Simulation summary

- InGa₂Al₃Sb₆ in No. 6, neutral gallium vacancy (V_Ga) (site 1 of 2), 48-atom supercell, elemental reference states: AM05 (remark: doubtful: it includes the strain energy of another functional's geometry) ΔEf 2.1 eV
- TaSn₂ in No. 140, neutral tantalum vacancy (V_Ta), 24-atom supercell, Sn-rich conditions: r2SCAN meta-GGA ΔEf 1.4 eV